Relaxed structures from a DFT study of SiH3SiH2SiH2 adsorbed on Si-terminated tetragonal WSi2(112) precovered with 9.6 Si per nm²

They can include metastable forms and reference structures, such as a clean host or a free molecule. Learned potentials proposed many of the starting structures, and made any amorphous part.

A slab (H7Si75W24), relaxed in rev-vdW-DF2 with the first 48 atoms held:
106
Lattice="12.8777 0 0 -3.2607 9.6582 0 0 0 27.5" pbc="T T F"
Si 3.079 3.092 6
Si 9.518 3.092 6
Si -0.154 6.311 6
Si 6.285 6.311 6
Si 3.051 9.531 6
Si 9.49 9.531 6
Si 5.51 2.3 6.67
Si 11.949 2.3 6.67
Si 2.276 5.519 6.67
Si 8.715 5.519 6.67
Si -0.957 8.739 6.67
Si 5.482 8.739 6.67
W 1.479 1.485 7.322
W 7.918 1.485 7.322
W 4.685 4.705 7.322
W 11.124 4.705 7.322
W 1.451 7.924 7.322
W 7.89 7.924 7.322
Si 3.887 0.671 7.973
Si 10.326 0.671 7.973
Si 0.654 3.89 7.973
Si 7.093 3.89 7.973
Si 3.86 7.109 7.973
Si 10.299 7.109 7.973
Si 3.085 3.098 8.643
Si 9.524 3.098 8.643
Si -0.148 6.317 8.643
Si 6.29 6.317 8.643
Si 3.057 9.537 8.643
Si 9.496 9.537 8.643
W 5.493 2.283 9.294
W 11.932 2.283 9.294
W 2.26 5.503 9.294
W 8.699 5.503 9.294
W -0.973 8.722 9.294
W 5.465 8.722 9.294
Si 1.462 1.468 9.946
Si 7.901 1.468 9.946
Si 4.668 4.688 9.946
Si 11.107 4.688 9.946
Si 1.435 7.907 9.946
Si 7.874 7.907 9.946
Si 3.893 0.676 10.616
Si 10.332 0.676 10.616
Si 0.66 3.896 10.616
Si 7.099 3.896 10.616
Si 3.866 7.115 10.616
Si 10.304 7.115 10.616
W 3.094 3.093 11.321
W 9.509 3.082 11.324
W -0.165 6.313 11.3
W 6.284 6.311 11.295
W 3.053 9.533 11.306
W 9.484 9.535 11.294
Si 5.481 2.303 11.91
Si 11.947 2.269 11.932
Si 2.268 5.502 11.895
Si 8.692 5.52 11.906
Si -0.986 8.73 11.907
Si 5.48 8.719 11.921
Si 1.464 1.472 12.632
Si 7.9 1.475 12.634
Si 4.665 4.716 12.644
Si 11.102 4.688 12.683
Si 1.43 7.908 12.653
Si 7.892 7.918 12.654
W 3.902 0.663 13.217
W 0.698 3.913 13.172
W 3.848 7.129 13.218
W 10.321 7.11 13.225
W 10.327 0.686 13.291
W 7.098 3.941 13.264
Si 9.383 3.032 13.937
Si 3.001 3.054 13.939
Si -0.191 6.251 13.9
Si 6.29 6.351 13.88
Si 2.971 9.476 13.918
Si 9.526 9.488 13.887
Si 5.691 2.177 14.446
Si 11.659 2.785 14.511
Si 2.134 5.778 14.533
Si 5.281 8.956 14.495
Si 8.883 5.449 14.596
Si -0.695 8.558 14.552
Si 0.876 3.045 15.614
Si 3.234 1.205 15.654
Si 6.292 4.644 15.702
Si 9.738 7.603 15.713
Si 7.874 9.638 15.73
Si 4.656 6.788 15.751
Si 0.517 0.738 16.103
Si 4.162 3.443 16.092
Si 7.081 7.415 16.108
H -1.149 5.706 16.557
Si 2.264 4.76 16.689
Si -1.05 8.972 16.917
Si 8.31 5.576 16.953
H 10.189 2.692 17.358
Si -1.05 5.4 18.03
Si 11.104 3.193 18.432
H -0.598 2.267 18.513
Si 1.229 5.648 18.59
H -1.901 6.372 18.783
H 1.641 7.07 18.801
H 10.388 3.149 19.745
H 1.585 4.848 19.805

A slab (H7Si75W24), relaxed in rev-vdW-DF2 with the first 48 atoms held:
106
Lattice="12.8777 0 0 -3.2607 9.6582 0 0 0 27.5" pbc="T T F"
Si 3.079 3.092 6
Si 9.518 3.092 6
Si -0.154 6.311 6
Si 6.285 6.311 6
Si 3.051 9.531 6
Si 9.49 9.531 6
Si 5.51 2.3 6.67
Si 11.949 2.3 6.67
Si 2.276 5.519 6.67
Si 8.715 5.519 6.67
Si -0.957 8.739 6.67
Si 5.482 8.739 6.67
W 1.479 1.485 7.322
W 7.918 1.485 7.322
W 4.685 4.705 7.322
W 11.124 4.705 7.322
W 1.451 7.924 7.322
W 7.89 7.924 7.322
Si 3.887 0.671 7.973
Si 10.326 0.671 7.973
Si 0.654 3.89 7.973
Si 7.093 3.89 7.973
Si 3.86 7.109 7.973
Si 10.299 7.109 7.973
Si 3.085 3.098 8.643
Si 9.524 3.098 8.643
Si -0.148 6.317 8.643
Si 6.29 6.317 8.643
Si 3.057 9.537 8.643
Si 9.496 9.537 8.643
W 5.493 2.283 9.294
W 11.932 2.283 9.294
W 2.26 5.503 9.294
W 8.699 5.503 9.294
W -0.973 8.722 9.294
W 5.465 8.722 9.294
Si 1.462 1.468 9.946
Si 7.901 1.468 9.946
Si 4.668 4.688 9.946
Si 11.107 4.688 9.946
Si 1.435 7.907 9.946
Si 7.874 7.907 9.946
Si 3.893 0.676 10.616
Si 10.332 0.676 10.616
Si 0.66 3.896 10.616
Si 7.099 3.896 10.616
Si 3.866 7.115 10.616
Si 10.304 7.115 10.616
W 3.094 3.093 11.326
W 9.508 3.083 11.322
W -0.164 6.312 11.301
W 6.285 6.31 11.296
W 3.053 9.534 11.297
W 9.484 9.537 11.297
Si 5.479 2.305 11.917
Si 11.948 2.27 11.936
Si 2.269 5.5 11.899
Si 8.693 5.519 11.905
Si -0.984 8.732 11.905
Si 5.481 8.72 11.917
Si 1.464 1.474 12.638
Si 7.897 1.472 12.625
Si 1.432 7.91 12.649
Si 4.66 4.713 12.651
Si 11.101 4.689 12.682
Si 7.894 7.92 12.65
W 3.908 0.66 13.21
W 0.697 3.914 13.18
W 3.852 7.132 13.208
W 10.324 7.111 13.226
W 10.324 0.688 13.293
W 7.093 3.941 13.266
Si 2.976 3.044 13.949
Si 9.361 3.03 13.928
Si -0.188 6.254 13.896
Si 6.301 6.349 13.878
Si 2.972 9.47 13.911
Si 9.528 9.483 13.89
Si 5.694 2.156 14.457
Si 11.613 2.83 14.516
Si 2.132 5.805 14.538
Si -0.692 8.566 14.549
Si 5.288 8.955 14.48
Si 8.859 5.472 14.596
Si 3.304 1.206 15.66
Si 0.748 3.106 15.671
Si 6.279 4.634 15.712
Si 4.681 6.813 15.735
Si 9.776 7.587 15.733
Si 7.897 9.646 15.739
Si 0.552 0.756 16.078
Si 4.115 3.478 16.077
Si 7.116 7.413 16.116
H 2.511 8.896 16.427
Si 2.205 4.786 16.685
Si -1.045 8.96 16.917
Si 8.331 5.561 16.964
H 7.726 0.323 17.395
Si 3.162 9.315 17.721
H 5.521 0.668 18.357
Si 1.849 5.809 18.761
H 0.475 6.404 18.774
H 4.828 6.894 19.022
Si 3.457 7.477 19.162
H 1.919 4.747 19.815
H 3.302 7.957 20.575

A slab (H7Si75W24), relaxed in rev-vdW-DF2 with the first 48 atoms held:
106
Lattice="12.8777 0 0 -3.2607 9.6582 0 0 0 27.5" pbc="T T F"
Si 3.079 3.092 6
Si 9.518 3.092 6
Si -0.154 6.311 6
Si 6.285 6.311 6
Si 3.051 9.531 6
Si 9.49 9.531 6
Si 5.51 2.3 6.67
Si 11.949 2.3 6.67
Si 2.276 5.519 6.67
Si 8.715 5.519 6.67
Si -0.957 8.739 6.67
Si 5.482 8.739 6.67
W 1.479 1.485 7.322
W 7.918 1.485 7.322
W 4.685 4.705 7.322
W 11.124 4.705 7.322
W 1.451 7.924 7.322
W 7.89 7.924 7.322
Si 3.887 0.671 7.973
Si 10.326 0.671 7.973
Si 0.654 3.89 7.973
Si 7.093 3.89 7.973
Si 3.86 7.109 7.973
Si 10.299 7.109 7.973
Si 3.085 3.098 8.643
Si 9.524 3.098 8.643
Si -0.148 6.317 8.643
Si 6.29 6.317 8.643
Si 3.057 9.537 8.643
Si 9.496 9.537 8.643
W 5.493 2.283 9.294
W 11.932 2.283 9.294
W 2.26 5.503 9.294
W 8.699 5.503 9.294
W -0.973 8.722 9.294
W 5.465 8.722 9.294
Si 1.462 1.468 9.946
Si 7.901 1.468 9.946
Si 4.668 4.688 9.946
Si 11.107 4.688 9.946
Si 1.435 7.907 9.946
Si 7.874 7.907 9.946
Si 3.893 0.676 10.616
Si 10.332 0.676 10.616
Si 0.66 3.896 10.616
Si 7.099 3.896 10.616
Si 3.866 7.115 10.616
Si 10.304 7.115 10.616
W 3.093 3.094 11.326
W 9.508 3.083 11.322
W -0.164 6.312 11.301
W 6.285 6.31 11.296
W 3.053 9.534 11.297
W 9.484 9.537 11.297
Si 5.479 2.305 11.916
Si 11.948 2.27 11.935
Si 2.268 5.501 11.899
Si 8.693 5.519 11.905
Si -0.984 8.732 11.906
Si 5.481 8.72 11.917
Si 1.463 1.474 12.638
Si 7.897 1.473 12.626
Si 1.433 7.91 12.649
Si 4.66 4.714 12.651
Si 11.101 4.689 12.683
Si 7.894 7.92 12.65
W 3.907 0.66 13.21
W 0.697 3.914 13.18
W 3.852 7.133 13.208
W 10.324 7.111 13.226
W 10.324 0.688 13.293
W 7.092 3.941 13.266
Si 2.975 3.045 13.948
Si 9.361 3.032 13.929
Si -0.187 6.254 13.896
Si 6.301 6.349 13.878
Si 2.971 9.472 13.91
Si 9.527 9.484 13.89
Si 5.691 2.159 14.456
Si 11.613 2.828 14.514
Si 2.134 5.803 14.538
Si -0.691 8.565 14.549
Si 5.286 8.957 14.48
Si 8.857 5.474 14.596
Si 3.296 1.207 15.659
Si 0.746 3.107 15.671
Si 6.278 4.633 15.712
Si 4.682 6.816 15.735
Si 9.777 7.588 15.733
Si 7.894 9.644 15.739
Si 0.549 0.757 16.079
Si 4.113 3.479 16.076
Si 7.116 7.41 16.118
H 2.497 8.913 16.427
Si 2.203 4.787 16.686
Si -1.048 8.961 16.916
Si 8.333 5.559 16.964
H 7.71 0.344 17.392
Si 3.15 9.33 17.721
H 5.507 0.679 18.362
Si 1.838 5.822 18.755
H 0.467 6.424 18.753
H 4.82 6.909 19.014
Si 3.448 7.489 19.156
H 1.895 4.769 19.818
H 3.293 7.965 20.57

A slab (H7Si75W24), relaxed in rev-vdW-DF2 with the first 48 atoms held:
106
Lattice="12.8777 0 0 -3.2607 9.6582 0 0 0 27.5" pbc="T T F"
Si 3.079 3.092 6
Si 9.518 3.092 6
Si -0.154 6.311 6
Si 6.285 6.311 6
Si 3.051 9.531 6
Si 9.49 9.531 6
Si 5.51 2.3 6.67
Si 11.949 2.3 6.67
Si 2.276 5.519 6.67
Si 8.715 5.519 6.67
Si -0.957 8.739 6.67
Si 5.482 8.739 6.67
W 1.479 1.485 7.322
W 7.918 1.485 7.322
W 4.685 4.705 7.322
W 11.124 4.705 7.322
W 1.451 7.924 7.322
W 7.89 7.924 7.322
Si 3.887 0.671 7.973
Si 10.326 0.671 7.973
Si 0.654 3.89 7.973
Si 7.093 3.89 7.973
Si 3.86 7.109 7.973
Si 10.299 7.109 7.973
Si 3.085 3.098 8.643
Si 9.524 3.098 8.643
Si -0.148 6.317 8.643
Si 6.29 6.317 8.643
Si 3.057 9.537 8.643
Si 9.496 9.537 8.643
W 5.493 2.283 9.294
W 11.932 2.283 9.294
W 2.26 5.503 9.294
W 8.699 5.503 9.294
W -0.973 8.722 9.294
W 5.465 8.722 9.294
Si 1.462 1.468 9.946
Si 7.901 1.468 9.946
Si 4.668 4.688 9.946
Si 11.107 4.688 9.946
Si 1.435 7.907 9.946
Si 7.874 7.907 9.946
Si 3.893 0.676 10.616
Si 10.332 0.676 10.616
Si 0.66 3.896 10.616
Si 7.099 3.896 10.616
Si 3.866 7.115 10.616
Si 10.304 7.115 10.616
W 3.076 3.101 11.313
W 9.516 3.087 11.313
W -0.164 6.304 11.314
W 6.291 6.306 11.291
W 3.058 9.531 11.297
W 9.485 9.53 11.305
Si 5.482 2.303 11.944
Si 11.962 2.276 11.913
Si 2.263 5.504 11.905
Si 8.694 5.512 11.91
Si -0.979 8.732 11.917
Si 5.478 8.718 11.887
Si 7.914 1.462 12.614
Si 7.892 7.92 12.611
Si 1.479 1.483 12.689
Si 4.656 4.69 12.657
Si 11.102 4.69 12.687
Si 1.422 7.91 12.702
W 3.91 0.679 13.182
W 0.682 3.938 13.241
W 7.096 3.924 13.242
W 3.87 7.144 13.2
W 10.344 0.684 13.26
W 10.304 7.113 13.254
Si 9.359 3 13.924
Si 2.995 3.107 13.926
Si -0.19 6.298 13.92
Si 6.248 6.321 13.857
Si 2.994 9.442 13.899
Si 9.521 9.484 13.892
Si 11.622 2.657 14.402
Si 5.814 2.021 14.54
Si 5.442 8.809 14.451
Si 8.921 5.361 14.562
Si 2.181 5.722 14.58
Si -0.706 8.657 14.597
Si 6.259 4.572 15.626
Si 3.691 1.457 15.697
Si 4.47 6.546 15.662
Si 9.517 7.499 15.703
Si 0.487 3.153 15.802
Si 7.921 9.582 15.765
Si 0.591 0.793 16.061
H 8.582 2.275 16.134
Si 3.958 3.846 16.07
Si 6.837 7.397 16.11
H -1.558 5.344 16.692
Si 2.633 5.637 16.94
Si 8.211 5.598 16.933
Si -0.782 9.31 16.917
Si -0.85 4.237 17.422
Si 8.637 1.949 17.603
H 8.569 0.456 17.726
H 7.416 2.529 18.244
H 0.008 4.884 18.468
Si 10.597 2.786 18.614
H 11.447 1.616 19.016
H 10.198 3.491 19.874

A slab (H7Si75W24), relaxed in rev-vdW-DF2 with the first 48 atoms held:
106
Lattice="12.8777 0 0 -3.2607 9.6582 0 0 0 27.5" pbc="T T F"
Si 3.079 3.092 6
Si 9.518 3.092 6
Si -0.154 6.311 6
Si 6.285 6.311 6
Si 3.051 9.531 6
Si 9.49 9.531 6
Si 5.51 2.3 6.67
Si 11.949 2.3 6.67
Si 2.276 5.519 6.67
Si 8.715 5.519 6.67
Si -0.957 8.739 6.67
Si 5.482 8.739 6.67
W 1.479 1.485 7.322
W 7.918 1.485 7.322
W 4.685 4.705 7.322
W 11.124 4.705 7.322
W 1.451 7.924 7.322
W 7.89 7.924 7.322
Si 3.887 0.671 7.973
Si 10.326 0.671 7.973
Si 0.654 3.89 7.973
Si 7.093 3.89 7.973
Si 3.86 7.109 7.973
Si 10.299 7.109 7.973
Si 3.085 3.098 8.643
Si 9.524 3.098 8.643
Si -0.148 6.317 8.643
Si 6.29 6.317 8.643
Si 3.057 9.537 8.643
Si 9.496 9.537 8.643
W 5.493 2.283 9.294
W 11.932 2.283 9.294
W 2.26 5.503 9.294
W 8.699 5.503 9.294
W -0.973 8.722 9.294
W 5.465 8.722 9.294
Si 1.462 1.468 9.946
Si 7.901 1.468 9.946
Si 4.668 4.688 9.946
Si 11.107 4.688 9.946
Si 1.435 7.907 9.946
Si 7.874 7.907 9.946
Si 3.893 0.676 10.616
Si 10.332 0.676 10.616
Si 0.66 3.896 10.616
Si 7.099 3.896 10.616
Si 3.866 7.115 10.616
Si 10.304 7.115 10.616
W 3.093 3.093 11.324
W 9.508 3.082 11.322
W -0.163 6.311 11.302
W 6.287 6.31 11.297
W 3.051 9.535 11.301
W 9.483 9.538 11.297
Si 5.479 2.304 11.915
Si 11.947 2.271 11.937
Si 2.268 5.5 11.896
Si 8.694 5.518 11.906
Si -0.984 8.733 11.907
Si 5.481 8.721 11.921
Si 1.463 1.476 12.64
Si 7.896 1.471 12.626
Si 4.659 4.711 12.649
Si 1.435 7.91 12.647
Si 7.895 7.922 12.646
Si 11.101 4.689 12.684
W 3.904 0.661 13.216
W 0.698 3.915 13.185
W 3.855 7.131 13.204
W 10.327 7.111 13.222
W 10.319 0.687 13.291
W 7.094 3.938 13.265
Si 9.363 3.029 13.927
Si -0.182 6.255 13.897
Si 6.298 6.342 13.872
Si 2.966 9.468 13.921
Si 9.523 9.487 13.886
Si 2.978 3.045 13.951
Si 5.686 2.166 14.457
Si 11.615 2.832 14.522
Si 2.148 5.788 14.523
Si -0.693 8.561 14.55
Si 5.273 8.961 14.492
Si 8.866 5.474 14.598
Si 3.268 1.201 15.665
Si 0.747 3.138 15.689
Si 6.29 4.625 15.712
Si 4.679 6.8 15.729
Si 9.79 7.614 15.719
Si 7.891 9.642 15.724
Si 0.53 0.777 16.076
Si 4.126 3.47 16.08
Si 7.125 7.394 16.075
H 2.321 8.605 16.416
Si 2.245 4.828 16.686
Si -1.096 8.948 16.916
Si 8.338 5.563 16.958
H 8.49 0.471 17.509
Si 2.532 8.457 17.904
Si 4.683 9.177 18.533
Si 2.016 6.241 18.551
H 1.557 9.396 18.555
H 5.646 8.045 18.686
H 0.617 6.158 19.079
H 2.95 5.8 19.635
H 7.844 0.239 19.84
